Computed values

SnSbSeF3 (space group P1)
functional: DFT (r2SCAN)
average volume per atom: 21.7 Å^3/atom